DFT results

When InHfTe₂ (P3̄m1) is calculated with r²SCAN+rVV10, the avg. Bader charge (In) is 0.43 e, the avg. Bader charge (Hf) is 1.69 e and the avg. Bader charge (Te) is -1.06 e. When 119Sn Mössbauer spectroscopy of Ca₂IrPt₃Sn₄ (P4̄m2) is calculated with r²SCAN, the ⟨δ⟩ relative to CaSnO₃ or SnO₂ is 1.59 mm/s. When Cu₃VTe₂Se₂ (Cmm2) is calculated with r²SCAN, the bulk modulus K is 37 GPa. We ran r²SCAN+rVV10 on KTl₃Pu₂Se₆ (C2/m) and found that its nearest-neighbour bond length d(Pu–Se) is 2.70 Å, its nearest-neighbour bond length d(Tl–Se) is 3.08 Å and its nearest-neighbour bond length d(K–Se) is 3.21 Å. We ran r²SCAN+rVV10 on La[B(OH)4](SO4)·H2O (P-1) and found that its occupation n_2p per B atom is 1.1, its centre of gravity of the occupied B 2p states with respect to the top of the valence band is -4.94 eV, its occupation n_3p per S atom is 1.2, its centre of gravity of the occupied S 3p states with respect to the top of the valence band is -5.94 eV, its occupation n_2p per O atom is 4.9 and its centre of gravity of the occupied O 2p states with respect to the top of the valence band is -2.80 eV. When K₂Ag₂Te₃ (Cmcm) is calculated with r²SCAN+rVV10, the avg. Bader charge (K) is 0.79 e, the avg. Bader charge (Ag) is 0.09 e and the avg. Bader charge (Te) is -0.59 e. We ran r²SCAN+U on Ni2ScGeO6 (P1) and found that its elastic constant C45 is -7.8 GPa, its elastic constant C46 is -19.6 GPa and its elastic constant C56 is -2.0 GPa. When InGa₃Sb₄ (P4̄3m) is calculated with r²SCAN+rVV10, the occupation n_5s per In atom is 1.1, the centre of gravity of the occupied In 5s states with respect to the top of the valence band is -6.11 eV, the occupation n_5p per In atom is 1.9, the occupation n_4s per Ga atom is 1.2, the centre of gravity of the occupied Ga 4s states with respect to the top of the valence band is -6.98 eV and the occupation n_4p per Ga atom is 2.0. We ran r²SCAN on LaPtIn₂ (Cmcm) and found that its formation energy per atom is -0.87 eV per atom. We ran r²SCAN on SrLa2Mn6Ge6 (I4/mmm) and found that its avg. Bader vol. (Sr) is 18.8 Å^3, its avg. Bader vol. (La) is 22.3 Å^3, its avg. Bader vol. (Mn) is 14.9 Å^3 and its avg. Bader vol. (Ge) is 24.3 Å^3. When CaYIn2 (Fm-3m) is calculated with r²SCAN, the unscreened intraband plasma energy is 5.00 eV, the lowest plasmon energy is 11.90 eV, the solar absorptance of an opaque sample is 40 %, the daylight transmittance of a 10 nm film is 17 % and the ⟨ε2^inter⟩ (800–2500 nm) is 18. We ran r²SCAN+rVV10 on LiUI₄Br₂ (C2/m) and found that its formation energy per atom is -1.18 eV per atom. When ScHf2ZrAs4 (P2/m) is calculated with r²SCAN, the shear elastic modulus is 68.3 GPa, the Young's modulus E is 172 GPa, the Poisson ratio is 0.26, the ρ is 8.23 g cm⁻³, the B is 120 GPa and the universal anisotropy index A^U is 1.5. We ran r²SCAN+U on Cr₃Sb(PO₄)₆ (P1) and found that its elastic constant C44 is 54.7 GPa, its elastic constant C55 is 40.1 GPa, its elastic constant C66 is 59.3 GPa, its elastic constant C14 is -6.0 GPa, its elastic constant C15 is -2.1 GPa and its elastic constant C16 is 2.5 GPa. We ran r²SCAN on BaAu₄In₂Ga (R3̄m) and found that its occupation n_5p per In atom is 2.3, its occupied In 5p band centre relative to EF is -3.25 eV, its occupation n_4s per Ga atom is 1.4, its occupied Ga 4s band centre relative to EF is -6.47 eV, its occupation n_4p per Ga atom is 2.3 and its occupied Ga 4p band centre relative to EF is -4.40 eV. We ran r²SCAN on La₃Cu₂S₆ (I4/mmm) and found that its EFG Vzz (Cu) is -1.59 ×10²¹ V/m², its asymmetry parameter η of the Cu EFG tensor is 0.00, its magnitude of the Cu quadrupole coupling constant is 8.43 MHz and its maximum copper nuclear quadrupole resonance (NQR) frequency is 4.22 MHz.